Calculated properties

Sc3In3AlN7 (space group R3m), neutral Al-on-Sc antisite (Al_Sc) (site 3 of 3), 42-atom cell by GW (G₀W₀@PBEsol) → calculated largest energy gap near the Fermi level 2.128 eV, calculated energy of the lowest unoccupied state relative to the highest occupied state 2.128 eV
Hg2Mo2O7 (space group P-1), Ag dopant on a Hg site (Ag_Hg) (site 2 of 2), 1 in 8 by DFT-HSE06 → a 7.061 Å, unit-cell parameter b 7.259 Å, c-axis lattice parameter 8.380 Å, mean shortest interatomic distance from the doping site 2.223 Å, relative variation of the volume per atom -1.254 %